r²SCAN+rVV10 with HSE06 band edges gives a SrN2O6(100)/GaP(100) stack a valence offset (film less substrate) of -4.16 eV and a conduction offset (film less substrate) of -0.590 eV.
r²SCAN+rVV10 with HSE06 band edges gives a KLaTe2(0001)/Te2O5(100) stack, fit 2 a valence offset (film less substrate) of 3.07 eV and a conduction offset (film less substrate) of 1.69 eV.
r²SCAN+rVV10 with HSE06 band edges gives P63/mmc YCuO2(10-10) on Pnma GeS(100) a valence offset (film less substrate) of -1.09 eV and a conduction offset (film less substrate) of 1.15 eV.
r²SCAN+rVV10 with HSE06 band edges predicts that a Na2PtO2(001)/ScPtSb(110) stack has a valence offset (film less substrate) of -2.04 eV and a conduction offset (film less substrate) of 0.368 eV.
r²SCAN+rVV10 with HSE06 band edges gives I4/m Ga2Te5(100) on I-42d AgGaSe2(101) a valence offset (film less substrate) of -0.301 eV and a conduction offset (film less substrate) of -0.195 eV.
r²SCAN+rVV10 with HSE06 band edges predicts that a Bi2Ti4O11(100)/Cu3TaS4(100) stack has a valence offset (film less substrate) of -1.98 eV and a conduction offset (film less substrate) of -1.27 eV.
r²SCAN+rVV10 with HSE06 band edges predicts that a PbS(100)/MgO(100) stack, fit 2 has a valence offset (film less substrate) of 2.23 eV and a conduction offset (film less substrate) of -4.02 eV.
r²SCAN+rVV10 with HSE06 band edges gives a RbSmSe2(11-20)/rhombohedral InSe(0001) stack (remark: 4f levels left out) a valence offset (film less substrate) of 0.411 eV and a conduction offset (film less substrate) of 1.80 eV.
r²SCAN+rVV10 with HSE06 band edges gives a rhombohedral BaTiO3(11-20)/SrTiO3(110) stack a valence offset (film less substrate) of -0.180 eV and a conduction offset (film less substrate) of 0.151 eV. Measurements on the interface of SrTiO3 with BaTiO3 find a valence band offset of 0 eV (in size).
r²SCAN+rVV10 with HSE06 band edges gives a CaAgP(10-10)/CaZn2P2(0001) stack a valence offset (film less substrate) of 0.906 eV and a conduction offset (film less substrate) of -0.448 eV.
r²SCAN+rVV10 with HSE06 band edges predicts that a CsO(013)/LiCl(100) stack, fit 2 has a valence offset (film less substrate) of 6.02 eV and a conduction offset (film less substrate) of 1.35 eV.
r²SCAN+rVV10 with HSE06 band edges predicts that P-421m BaS3(100) on I4/mmm Ba2SnO4(001) has a valence offset (film less substrate) of -0.248 eV and a conduction offset (film less substrate) of -2.22 eV.
r²SCAN+rVV10 with HSE06 band edges predicts that an AlGaAs2(100) [zincblende (110)]/Si(110) stack, fit 2 has a valence offset (film less substrate) of -0.196 eV and a conduction offset (film less substrate) of 0.438 eV.
r²SCAN+rVV10 with HSE06 band edges gives an YScO3(001)/InGaP2(100) [zincblende (110)] stack a valence offset (film less substrate) of -2.24 eV and a conduction offset (film less substrate) of 2.28 eV.
r²SCAN+rVV10 with HSE06 band edges predicts that Pmc21 ScAlN2(110) [wurtzite (10-10)] on R-3m MgAl2Se4(0001), fit 2 has a valence offset (film less substrate) of 0.287 eV and a conduction offset (film less substrate) of 2.54 eV.
r²SCAN+rVV10 with HSE06 band edges predicts that a NiSi3P4(100)/Cu2ZnSnS4(100) stack has a valence offset (film less substrate) of 0.590 eV and a conduction offset (film less substrate) of 0.174 eV.
r²SCAN+rVV10 with HSE06 band edges predicts that a MgBr2(0001)/Si(111) stack has a valence offset (film less substrate) of -2.85 eV.
r²SCAN+rVV10 with HSE06 band edges predicts that an InF3(01-12)/ZnSe(110) stack has a valence offset (film less substrate) of -4.62 eV and a conduction offset (film less substrate) of -0.521 eV.
r²SCAN+rVV10 with HSE06 band edges predicts that a LaBO3(011)/ScAlN2(100) [wurtzite (11-20)] stack, fit 2 has a valence offset (film less substrate) of -3.29 eV and a conduction offset (film less substrate) of -0.767 eV.
r²SCAN+rVV10 with HSE06 band edges predicts that a CaTiO3(010)/LaN(100) stack has a valence offset (film less substrate) of -1.84 eV and a conduction offset (film less substrate) of 1.45 eV.
r²SCAN+rVV10 with HSE06 band edges gives a CsICl2(10-11)/Ca3V2O8(11-2) stack a valence offset (film less substrate) of 1.50 eV and a conduction offset (film less substrate) of -0.296 eV.
r²SCAN+rVV10 with HSE06 band edges gives a MgTe2(110)/rhombohedral InSe(0001) stack a valence offset (film less substrate) of 0.336 eV and a conduction offset (film less substrate) of 0.954 eV.
r²SCAN+rVV10 with HSE06 band edges predicts that Fm-3m HfO2(110) on I23 Bi12SiO20(110) has a valence offset (film less substrate) of -0.729 eV and a conduction offset (film less substrate) of 1.33 eV.
r²SCAN+rVV10 with HSE06 band edges gives I4/mmm Ca2ZnN2(001) on Pm-3m Ca3BiN(100) a valence offset (film less substrate) of -0.834 eV and a conduction offset (film less substrate) of 0.0567 eV.
r²SCAN+rVV10 with HSE06 band edges predicts that Pm-3m KNiF3(110) on Pnma YFeO3(001) has a valence offset (film less substrate) of -2.07 eV and a conduction offset (film less substrate) of 0.539 eV.
r²SCAN+rVV10 with HSE06 band edges gives a CuPN2(110)/WSe2(0001) stack, fit 2 a valence offset (film less substrate) of -0.951 eV and a conduction offset (film less substrate) of 0.922 eV.
r²SCAN+rVV10 with HSE06 band edges gives a hexagonal MoS2(0001)/SrAl4O7(110) stack a valence offset (film less substrate) of 0.993 eV and a conduction offset (film less substrate) of -3.15 eV.
r²SCAN+rVV10 with HSE06 band edges predicts that a MgF2(110)/TiPtGe(110) stack has a valence offset (film less substrate) of -6.63 eV and a conduction offset (film less substrate) of 1.49 eV.
r²SCAN+rVV10 with HSE06 band edges gives a rhombohedral MoS2(0001)/CuInS2(101) stack a valence offset (film less substrate) of 0.0180 eV and a conduction offset (film less substrate) of 0.240 eV.
r²SCAN+rVV10 with HSE06 band edges gives F-43m BeTe(110) on Fd-3m La2Hf2O7(110) a valence offset (film less substrate) of 3.19 eV and a conduction offset (film less substrate) of -0.332 eV.
r²SCAN+rVV10 with HSE06 band edges gives an AlInP2(100) [zincblende (110)]/K3As(10-10) stack, fit 2 a valence offset (film less substrate) of -1.37 eV and a conduction offset (film less substrate) of 0.0892 eV.
r²SCAN+rVV10 with HSE06 band edges predicts that a FeAs2(101)/Ge(110) stack has a valence offset (film less substrate) of -0.620 eV and a conduction offset (film less substrate) of 0.0327 eV.